| Formula | Symmetry | Theory | Result |
|---|---|---|---|
| Hf2CrAl3 | P6_3/mmc | r²SCAN | average interband contribution to Im(ε) in the 800–2500 nm range 29 |
| Fr3NaCd2F9 | P-3m1 | r²SCAN | ω_p 0.68 eV; Fermi velocity v_F (rms) 1.20 ×10⁵ m/s; electrical resistivity times electron MFP 136 ×10⁻¹⁶ Ω m²; lowest plasma frequency ω_p 0.39 eV; highest plasma frequency ω_p in any direction 0.79 eV; best-axis ρλ 104 ×10⁻¹⁶ Ω m² |
| Mg3PdIn2 | Cmmm | r²SCAN | formation energy -0.32 eV atom⁻¹ |
| CaY4S4 | C2/m | r²SCAN | average QTAIM charge of Ca 1.41 e; average QTAIM charge of Y 1.35 e; average QTAIM charge of S -1.71 e |